transition-state theory on rev-vdW-DF2//r²SCAN+rVV10 run on Si(001)-2x1:H, reaction H* + H* → H2(g) (recombinative desorption) at the two atoms of one dimer (Si-H and Si-H), 2.36 nm² surface cell (remark: r2SCAN+rVV10 missed its lab check on barriers) finished: log10 of the rate constant of crossing the barrier in s⁻¹ (400 °C) = -5.0, log10 of the rate constant of crossing the barrier in s⁻¹ (600 °C) = -0.7, log10 of the rate constant of crossing the barrier in s⁻¹ (800 °C) = 1.9, log10 of the rate constant of crossing the barrier in s⁻¹ (1000 °C) = 3.7